{"compound": "GaPdMg", "space_group": "I4mm, No. 107", "method": "DFT-PBEsol", "lattice parameter a [Å]": 3.257, "unit-cell parameter c [Å]": 8.894, "crystal density [g cm⁻³]": 7.058, "mean distance to the closest neighbouring atom [Å]": 2.676}
{"compound": "FeNb2S6", "space_group": "Cm", "system": "-0.8% uniaxial strain along [010]", "method": "HSE06+D3", "lattice parameter a [Å]": 5.547, "cell parameter along the b axis [Å]": 9.502, "unit-cell parameter c [Å]": 6.422, "crystal density [g cm⁻³]": 4.441, "mean distance to the closest neighbouring atom [Å]": 2.323, "shortest center-to-vertex distance in the Fe coordination polyhedron [Å]": 2.295}
{"compound": "Sn4PtIrCaSr", "space_group": "Amm2, No. 38", "system": "+1% biaxial strain parallel to (001)", "method": "DFT (r2SCAN)", "lattice parameter a [Å]": 7.722, "cell parameter along the b axis [Å]": 4.416, "unit-cell parameter c [Å]": 11.21, "crystal density [g cm⁻³]": 8.602, "mean distance to the closest neighbouring atom [Å]": 2.851, "shortest center-to-vertex distance in the Sr coordination polyhedron [Å]": 3.115}
{"compound": "Sn2PtS6", "space_group": "C2/m", "method": "HSE06+D3", "lattice parameter a [Å]": 13.36, "cell parameter along the b axis [Å]": 3.608, "unit-cell parameter c [Å]": 8.492, "crystal density [g cm⁻³]": 5.253, "mean distance to the closest neighbouring atom [Å]": 2.449, "angle β between the conventional lattice vectors a and c [°]": 105.2}
{"compound": "Al3Pd4La2Si", "space_group": "P-4m2, No. 115", "method": "DFT (r2SCAN)", "lattice parameter a [Å]": 4.384, "unit-cell parameter c [Å]": 10.08, "crystal density [g cm⁻³]": 6.965, "mean distance to the closest neighbouring atom [Å]": 2.676}
{"compound": "V6Hf2SiGe3", "space_group": "C2, No. 5", "method": "DFT-PBEsol", "lattice parameter a [Å]": 8.559, "cell parameter along the b axis [Å]": 8.196, "unit-cell parameter c [Å]": 5.104, "crystal density [g cm⁻³]": 8.428, "mean distance to the closest neighbouring atom [Å]": 2.524, "angle β between the conventional lattice vectors a and c [°]": 90.01}
{"compound": "C18H14O2Se2", "space_group": "P-1", "system": "+1.5% biaxial strain in the (010) plane", "method": "r2SCAN+D3(BJ)", "lattice parameter a [Å]": 3.918, "cell parameter along the b axis [Å]": 9.998, "unit-cell parameter c [Å]": 10.95, "crystal density [g cm⁻³]": 1.780, "mean distance to the closest neighbouring atom [Å]": 1.174, "shortest center-to-vertex distance in the C coordination polyhedron [Å]": 1.083}
{"compound": "Zn3Rh4Sb", "space_group": "I4/mmm, No. 139", "method": "DFT (r2SCAN)", "lattice parameter a [Å]": 4.324, "unit-cell parameter c [Å]": 12.08, "crystal density [g cm⁻³]": 10.73, "mean distance to the closest neighbouring atom [Å]": 2.605}